DFT results

Within HSE06 on r²SCAN geometries, an H atom (neighbours Ga at 1.58 Å (which has 3 O); nearest O at 2.76 and 2.87 Å) at an O vacancy holding one H (charge -1; as H on metal; the missing O was bonded to 2 In and 1 Ga; nearest metals Ga at 2.0 Å, In at 2.6 Å, In at 2.9 Å, Ga at 2.9 Å and Zn at 3.3 Å) in low-density amorphous InGaZnO$_4$ (5.53 g/cm³) (remark: such values missed their lab check, which had only other elements; a learned potential made the glass; metals trap two of the electrons, and in HSE06 such forms are almost never as stable as charge +1) is found to have a quadrupole coupling C_Q of ²H of 0.067 MHz and a field-gradient asymmetry η of 0.14.
The reaction O-H* + Mo(NtBu)2(NMe2)2 → O-Mo(NtBu)2(NMe2)* + HNMe2 (Mo(NtBu)2(NMe2)2 = bis(tert-butylimido)bis(dimethylamido)molybdenum) at a full inhibitor layer of aniline (bound by aniline + OH* → C6H6N* + H2O; 4.5 per nm²) on amorphous Al$_2$O$_3$ surface bearing 7.2 OH groups per nm² (surface cell area 1.11 nm², p = 10 Pa) was studied in transition-state theory on optB88-vdW//r²SCAN+rVV10 (remark: not checked against measurements; a surface atom is drawn up, over an unknown barrier; crowded by its periodic images; from a constrained structure, not a true saddle; one patch of a glass that a learned potential made; the final products' energy is unknown; the slab has a lower form; with estimated vibrations), where its log10 of the net rate per site in s⁻¹, ignoring competing reactions (150 °C) equals -122.0, its log10 of the net rate per site in s⁻¹, ignoring competing reactions (250 °C) equals -99.8 and its log10 of the net rate per site in s⁻¹, ignoring competing reactions (350 °C) equals -84.7.
CH$_3$CHCH$_2$(a) → CH$_3$CHCH(a) + H(a) on HfN(100)-Hf/N was studied in harmonic transition-state theory on r²SCAN+rVV10//rev-vdW-DF2 (remark: the same calculation in rev-vdW-DF2 missed its lab check on barriers; the program warned about an electronic state), where its log10 of the forward rate constant in s⁻¹ (200 °C) equals 3.0, its log10 of the forward rate constant in s⁻¹ (300 °C) equals 4.9, its log10 of the forward rate constant in s⁻¹ (400 °C) equals 6.2, its log10 of the backward rate constant in s⁻¹ (300 °C, per site at unit coverages) equals 4.7 and its log10 of the reaction probability per collision from the gas (300 °C) equals -0.3.
the gas-phase dissociative ionization e⁻ + Mo(NH2)2 → Mo(NH2) + NH2⁺ + 2 e⁻ was studied in B2GP-PLYP-D3(BJ)//ωB97X-D3(BJ) (remark: not checked against measurements; a structure keeps a stray imaginary mode), where its thermochemical threshold energy at 0 K equals 14.75 eV.
thermal ALD growth of Mo on the Mo(110) surface by alternating pulses of CpMo(η3-allyl)(CO)2 and (CH$_3$)$_3$CNH$_2$ (doses: 10 Pa for 2 s then 100 Pa for 10 s, with 5 s purges) was studied in a mean-field microkinetic model on RPBE//rev-vdW-DF2 (worse than guessing on published processes) (remark: this model missed its lab check; the precursor already loosens a ligand as it lands; the model has no sink for the precursor's carbon, so any that stays limits growth; no growth of Mo, with solid C favoured; that may be false, as this functional puts deposition too far uphill), where its net Mo growth per cycle (100 °C) equals 0.00 atoms/nm², its net Mo growth per cycle (200 °C) equals 0.00 atoms/nm², its net Mo growth per cycle (300 °C) equals 0.00 atoms/nm² and its net Mo growth per cycle (400 °C) equals 0.00 atoms/nm².
Within r²SCAN on HSE06 geometries, Al on Si's site next to interstitial H in Si2N2O [Cmc21] (charge -1, spin 1/2, about C1 symmetry, nucleus: N with 3 Si at 1.71 to 1.74 Å, 2.55 Å from the atom with the most spin) (remark: this charge is never the stable one; in a test radical the isotropic part was over 25% off the all-electron value) is found to have an isotropic ¹⁴N hyperfine coupling a of 7.54 MHz and an axial ¹⁴N hyperfine coupling b (A∥ = a + 2b) of 2.24 MHz.
Within PBEsol on r²SCAN geometries, As substituting for In at the (110) antiphase boundary in InP (indium phosphide) [F$\bar{4}$3m, #216] (after shear displacement parallel to the boundary plane, starting from the ideal structure, defect charge q = 0) (remark: not checked against measurements) is found to have a segregation energy (on the site nearest the fault plane, negative if bound) of -0.508 eV.
interstitial Ca in amorphous Si$_3$N$_4$ (q = +2 e, Fermi level in mid-gap, arithmetic mean over the global-minimum sites of the cells) was studied in DD-PBE0 on r²SCAN geometries (remark: not checked against measurements; a learned potential made the glass; the guest binds to a flaw of the glass in some cells), where its solution energy (against a free Ca atom) equals -3.39 eV.
a pair of neutral Si and Cd atoms in vacuum (zero of energy at infinitely separated atoms, lowest electronic state obtained) was studied in scalar-relativistic MP2 (remark: not checked against measurements), where its interaction energy (0.5 Å apart) equals 1253.1 eV, its interaction energy (0.6 Å apart) equals 722.8 eV, its interaction energy (0.7 Å apart) equals 446.0 eV, its interaction energy (0.8 Å apart) equals 281.2 eV, its interaction energy (0.9 Å apart) equals 172.5 eV and its interaction energy (1 Å apart) equals 107.0 eV.
Within B3LYP-D4/C-PCM with no outer waters, aqueous-phase [Pt(C$_2$H$_3$N$_3$)(OH)(H$_2$O)$_2$]+ (square planar, singlet, ligand bound by 1 ring N, protonated at ring N; ligand, in any protonation state: 1,2,4-triazole) is found to have a highest harmonic wavenumber of 3784 cm-1.
the gas-phase dissociative ionization e⁻ + Hf(OMe)4(AsH3) → Hf(OMe)4 + AsH3⁺ + 2 e⁻ was studied in ωB97M-V//ωB97X-D3(BJ) (remark: not checked against measurements), where its thermochemical threshold energy at 0 K equals 9.78 eV.
Within PBE0-D3(BJ)/SMD//B3LYP-D4, the oxidation of the Si–Si bond in the silicon cluster model SiH(SiH$_3$)F-SiH$_3$ by HO$_2$⁻ in aqueous solution (3 more waters included explicitly, 1 mol dm⁻³ etchant, oxidation proceeds stepwise) (remark: this method missed its lab check; rough, as its top isn't a saddle) is found to have a Gibbs energy barrier at 25 °C (largest rise from the reactants or any minimum reached first, even off the path) of 36.9 kJ/mol and a log10 of the Eyring rate per bond in s⁻¹ (25 °C, 1 mol/L of etchant) of 6.3.
The band of the bend of SiH bonded to three N (the lower in wavenumber of 2 such; 15 modes per cell) on β-Si3N4(0001) with 6.0 Si-H and 6.0 NH per nm² (supercell cross-section 1.5 nm²) was studied in PBEsol (remark: not checked against measurements; rough, from few k-points), where its infrared intensity (per cell, summed over both in-plane directions) equals 4500 km/mol.
Within HSE06 on r²SCAN geometries, a Zn atom (bonded to 3 O and 1 H; to 4 O without the defect; 1.65 Å from the defect) at an O vacancy holding one H (charge -1; as H on metal; the missing O was bonded to 2 In and 2 Zn; nearest metals Zn at 2.0 Å, Zn at 2.1 Å, In at 2.1 Å, In at 2.3 Å and In at 3.7 Å) in amorphous multicomponent oxide with In, Ga and Zn cations in a mole ratio of 5:1:6 (remark: such values missed their lab check; a learned potential made the glass; metals trap two of the electrons, and in HSE06 such forms are almost never as stable as charge +1; includes a lasting rearrangement of the glass) is found to have a quadrupole coupling C_Q of ⁶⁷Zn of 25.7 MHz.
Within TASK on r²SCAN geometries, 4H-SiC (P63mc) with Te on 6.25% of the Si sites (3.0×10²¹ cm⁻³) (periodic array of neutral dopants, site beside 4 C (quasi-cubic), at the undoped r2SCAN lattice, site symmetry m, no spin-orbit coupling) (remark: not checked against measurements; its carriers are neither clearly free nor bound) is found to have a shift of the valence band edge on doping (aligned at the host's cores) of -0.134 eV, a spectral weight kept by the valence band edge of 92 % and a share of the valence band edge on Te of 2.3 %.
The hop of a single Ta impurity into an adjacent Ir vacancy in Ir (iridium) [Fm$\bar{3}$m, #225] (2.72 Å hop along (0, 0.5, 0.5) in fractional coordinates) was studied in r²SCAN + a wind-force scattering model (remark: this method missed its lab check; its sign is often wrong in transition metals), where its electron-wind coefficient K, the wind's effective charge times the resistivity (negative if pushed along the electron flow) (current along the jump) equals 120 μΩ cm.